Calculated properties

We ran r2SCAN+rVV10 on tetragonal MgF₂(110) with a tetragonal ZnF₂(100) overlayer, coincidence cell 4 and found that its work of separation is 0.908 J/m², its shortest distance across is 1.89 Å and its interface dipole is -0.564 eV.
We ran r2SCAN+rVV10 on hexagonal AlN(112̄0) with a t-ZrO₂(100) overlayer and found that its work of separation is 2.07 J/m², its shortest distance across is 1.79 Å and its interface dipole is -1.70 eV.
We ran r2SCAN+rVV10 on a film of Os(0001) on ZrN(110) and found that its work of separation is 3.77 J/m², its work of adhesion (at most twice the metal's surface energy) is 3.77 J/m², its contact angle is 88.0 degrees and its spacing is 2.32 Å.
When tetragonal LaOBr(001) with a cubic NaBr(100) overlayer, coincidence cell 2 is calculated with r2SCAN+rVV10, the work of separation is 0.161 J/m², the shortest distance across is 3.46 Å and the interface dipole is 0.0750 eV.
We ran r2SCAN+rVV10 on orthorhombic SrSnO₃(010) with a cubic MgS(100) overlayer and found that its work of separation is 0.948 J/m², its shortest distance across is 2.05 Å and its interface dipole is -0.0994 eV.
We ran r2SCAN+rVV10 on Ir(001) on HfO2(−111) (baddeleyite structure) (remark: this method failed a lab check: a work of adhesion's change between two substrates) and found that its work of separation is 1.58 J/m², its work of adhesion (at most twice the metal's surface energy) is 1.58 J/m² and its contact angle is 124 degrees.
When trigonal ZrTe₂(0001) with a B1 ErAs(100) overlayer is calculated with r2SCAN+rVV10, the work of separation is 0.488 J/m², the shortest distance across is 3.27 Å and the contact potential is -0.942 eV.
We ran r2SCAN+rVV10 on zircon-type TaBO₄(110) with a CaCu5-type ThIr₅(0001) overlayer (remark: this method failed a lab check: work of separation) and found that its work of separation is 2.72 J/m².
When orthorhombic Na₂PtO₂(011) with a cuprite Cu₂O(111) overlayer is calculated with r2SCAN+rVV10, the work of separation is 1.12 J/m², the shortest distance across is 1.92 Å and the interface dipole is 2.57 eV.
We ran r2SCAN+rVV10 on monoclinic ZrSe₃(001) with a trigonal MgCl₂(0001) overlayer and found that its work of separation is 0.206 J/m², its shortest distance across is 3.58 Å and its interface dipole is -0.000557 eV.
We ran r2SCAN+rVV10 on Fm-3m NaH(100) on C2/m In2Ge2O7(010) and found that its work of separation is 1.30 J/m², its shortest distance across is 1.78 Å and its interface dipole is -1.00 eV.
When a film of Fe(110) on YVO₄(100) is calculated with r2SCAN+rVV10 (remark: this method failed a lab check: a work of adhesion's change between two substrates), the work of separation is 1.35 J/m², the work of adhesion (at most twice the metal's surface energy) is 1.35 J/m² and the contact angle is 122 degrees.
We ran r2SCAN+rVV10 on cubic CdTe(110) with a cubic InSb(110) overlayer and found that its work of separation is 0.893 J/m², its shortest distance across is 2.78 Å and its interface dipole is -0.120 eV.
When cubic CaO(100) with a MgCu2-type NdPt₂(100) overlayer is calculated with r2SCAN+rVV10 (remark: this method failed a lab check: work of separation), the work of separation is 1.05 J/m².
When P4/nmm LaOBr(001) on P63/mmc InSe(0001) is calculated with r2SCAN+rVV10, the work of separation is 0.182 J/m², the shortest distance across is 3.57 Å and the interface dipole is -0.0103 eV.
We ran r2SCAN+rVV10 on tetragonal SrAu₂O₄(112) with a tetragonal MgF₂(110) overlayer and found that its work of separation is 1.06 J/m², its shortest distance across is 2.02 Å and its interface dipole is 0.609 eV.
When orthorhombic Zn₂SnO₄(010) [spinel (110)] with a cubic InAs(110) overlayer is calculated with r2SCAN+rVV10, the work of separation is 1.58 J/m², the shortest distance across is 2.11 Å and the interface dipole is 0.0507 eV.
We ran r2SCAN+rVV10 on Pnma CaTiO3(001) on Fd-3m La2Zr2O7(110), fit 2 and found that its work of separation is 0.972 J/m², its shortest distance across is 2.05 Å and its interface dipole is 0.555 eV.
When tetragonal Sr₃Ti₂O₇(001) with a cubic ScPdSb(100) overlayer is calculated with r2SCAN+rVV10, the work of separation is 0.703 J/m², the shortest distance across is 2.18 Å and the interface dipole is 1.53 eV.
When trigonal MgI₂(0001) with a 3C-Ag(111) overlayer, coincidence cell 2 is calculated with r2SCAN+rVV10 (remark: this method failed a lab check: work of separation), the work of separation is 0.346 J/m².
We ran r2SCAN+rVV10 on cubic SrS(100) with a face-centered cubic Pt(100) overlayer (remark: this method failed a lab check: work of separation) and found that its work of separation is 1.73 J/m².
We ran r2SCAN+rVV10 on monoclinic YTaO₄(001) with a cubic BaF₂(111) overlayer, coincidence cell 2 and found that its work of separation is 1.09 J/m², its shortest distance across is 2.14 Å and its interface dipole is -1.53 eV.
We ran r2SCAN+rVV10 on monoclinic MgWO₄(110) with a face-centered cubic Pt(111) overlayer, coincidence cell 3 (remark: this method failed a lab check: work of separation) and found that its work of separation is 0.829 J/m².
When P63mc CdSe(11-20) on Fm-3m Na2Se(110), fit 3 is calculated with r2SCAN+rVV10, the work of separation is 0.401 J/m², the shortest distance across is 2.67 Å and the interface dipole is 0.930 eV.
When face-centered cubic Rh(111) with a face-centered cubic Pd(111) overlayer is calculated with r2SCAN+rVV10, the work of separation is 4.34 J/m², the shortest distance across is 2.71 Å and the contact potential is 0.168 eV.
We ran r2SCAN+rVV10 on Pnma Li3PO4(101) on Imma Zn2SnO4(001) [spinel (100)] and found that its work of separation is 1.23 J/m², its shortest distance across is 1.83 Å and its interface dipole is -0.916 eV.
We ran r2SCAN+rVV10 on orthorhombic SrCaSi(100) with an orthorhombic SrCaGe(100) overlayer, coincidence cell 2 and found that its work of separation is 1.58 J/m², its shortest distance across is 3.08 Å and its interface dipole is 0.0615 eV.
We ran r2SCAN+rVV10 on cubic SrZrO₃(100) with a cubic AgBr(100) overlayer, coincidence cell 4 and found that its work of separation is 0.778 J/m², its shortest distance across is 2.16 Å and its interface dipole is 2.17 eV.
We ran r2SCAN+rVV10 on trigonal Li₂CeP₂(0001) with a hexagonal CdS(0001)B overlayer, coincidence cell 2 and found that its work of separation is 1.09 J/m², its shortest distance across is 2.33 Å and its interface dipole is 1.31 eV.
We ran r2SCAN+rVV10 on cubic Rb₂Se(110) with a cubic PbF₂(110) overlayer, coincidence cell 2 and found that its work of separation is 0.707 J/m², its shortest distance across is 2.75 Å and its interface dipole is 0.808 eV.
We ran r2SCAN+rVV10 on tetragonal ZnGeP₂(110) with a tetragonal FePd(100) overlayer (remark: this method failed a lab check: work of separation) and found that its work of separation is 2.11 J/m².
When a film of W(110) on Al-terminated Nb₂AlC(0001) is calculated with r2SCAN+rVV10, the work of separation is 4.50 J/m², the work of adhesion (at most twice the metal's surface energy) is 4.50 J/m², the contact angle is 81.4 degrees and the spacing is 2.17 Å.